DFT results

With DFT (r2SCAN), we obtain for Cu2Au4Zn [I4/mmm, no. 139] a Cu 3d partial density of states at the Fermi level per eV per Cu atom of 0.084, an Au 5d partial density of states at the Fermi level per eV per Au atom of 0.057 and a Zn 3d partial density of states at the Fermi level per eV per Zn atom of 0.005. With DFT (r2SCAN), we obtain for Zr4GaSb [P4/mcc, no. 124] a Zr 4d partial density of states at the Fermi level per eV per Zr atom of 0.61, a Ga 4s partial density of states at the Fermi level per eV per Ga atom of 0.008, a Ga 4p partial density of states at the Fermi level per eV per Ga atom of 0.21, a Sb 5s partial density of states at the Fermi level per eV per Sb atom of 0.016 and a Sb 5p partial density of states at the Fermi level per eV per Sb atom of 0.079. Calculations on Ir3ZnGa2 [P4/mmm, no. 123] with DFT (r2SCAN) yield an Ir 5d partial density of states at the Fermi level per eV per Ir atom of 0.23, a Zn 3d partial density of states at the Fermi level per eV per Zn atom of 0.013, a Ga 4s partial density of states at the Fermi level per eV per Ga atom of 0.009 and a Ga 4p partial density of states at the Fermi level per eV per Ga atom of 0.071. Calculations on ScZr4N [C2/c, no. 15] with DFT (r2SCAN) yield a Sc 3d partial density of states at the Fermi level per eV per Sc atom of 1.25, a Zr 4d partial density of states at the Fermi level per eV per Zr atom of 0.90 and a N 2p partial density of states at the Fermi level per eV per N atom of 0.13. With DFT (r2SCAN), we obtain for Au2SbSe [Cm, no. 8] an Au 5d partial density of states at the Fermi level per eV per Au atom of 0.089, a Sb 5s partial density of states at the Fermi level per eV per Sb atom of 0.034, a Sb 5p partial density of states at the Fermi level per eV per Sb atom of 0.36 and a Se 4p partial density of states at the Fermi level per eV per Se atom of 0.37. Calculations on Y6Mg5Au [Cmmm] with DFT (r2SCAN) yield an Y 4d partial density of states at the Fermi level per eV per Y atom of 1.21 and an Au 5d partial density of states at the Fermi level per eV per Au atom of 0.12. Calculations on Sc4SnTe3 [I4/mmm] with r²SCAN+rVV10 yield a Sc 3d partial density of states at the Fermi level per eV per Sc atom of 0.86, a Sn 5s partial density of states at the Fermi level per eV per Sn atom of 0.003, a Sn 5p partial density of states at the Fermi level per eV per Sn atom of 0.11, a Te 5s partial density of states at the Fermi level per eV per Te atom of 0.004 and a Te 5p partial density of states at the Fermi level per eV per Te atom of 0.058. Calculations on Mg4Ir2InSn [P-6m2] with DFT (r2SCAN) yield an Ir 5d partial density of states at the Fermi level per eV per Ir atom of 0.68, an In 5s partial density of states at the Fermi level per eV per In atom of 0.071, an In 5p partial density of states at the Fermi level per eV per In atom of 0.85, a Sn 5s partial density of states at the Fermi level per eV per Sn atom of 0.052 and a Sn 5p partial density of states at the Fermi level per eV per Sn atom of 0.77. With DFT (r2SCAN), we obtain for La2Zn5Si3 [P-4m2, no. 115] a La 5d partial density of states at the Fermi level per eV per La atom of 0.61, a La 4f partial density of states at the Fermi level per eV per La atom of 0.089, a Zn 3d partial density of states at the Fermi level per eV per Zn atom of 0.009 and a Si 3p partial density of states at the Fermi level per eV per Si atom of 0.24. Calculations on BaRh3P2 [C2/m, no. 12] with DFT (r2SCAN) yield a Ba 5d partial density of states at the Fermi level per eV per Ba atom of 0.44, a Rh 4d partial density of states at the Fermi level per eV per Rh atom of 0.47 and a P 3p partial density of states at the Fermi level per eV per P atom of 0.33. Calculations on V3NiC [P21/m, no. 11] with DFT (r2SCAN) yield a V 3d partial density of states at the Fermi level per eV per V atom of 0.96, a Ni 3d partial density of states at the Fermi level per eV per Ni atom of 0.61 and a C 2p partial density of states at the Fermi level per eV per C atom of 0.067. Calculations on ZrCuZn2 [F-43m] with DFT (r2SCAN) yield a Zr 4d partial density of states at the Fermi level per eV per Zr atom of 0.78, a Cu 3d partial density of states at the Fermi level per eV per Cu atom of 0.096 and a Zn 3d partial density of states at the Fermi level per eV per Zn atom of 0.010.